HSE06 (partly with r²SCAN force constants) + T-matrix and Boltzmann transport gives a boron atom occupying a nitrogen lattice site (B(N)) in wurtzite GaN (1×10²⁰ cm⁻³ defects in the +4 charge state, B displaced on relaxation into an interstitial–vacancy-like pair, without phonon–carrier scattering) (remark: the same calculation in r2SCAN missed its lab check on dopants that give free carriers; the defect's scattering is probably a little low; from a small supercell, whose images affect the defect strongly; the force constants are rough) an average rate of phonon scattering by defects at 1 THz of 0.72 ns⁻¹, an average rate of phonon scattering by defects at 1.5 THz of 6.4 ns⁻¹, an average rate of phonon scattering by defects at 2 THz of 87 ns⁻¹, an average rate of phonon scattering by defects at 3 THz of 230 ns⁻¹, an average rate of phonon scattering by defects at 4 THz of 140 ns⁻¹ and an average rate of phonon scattering by defects at 6 THz of 180 ns⁻¹.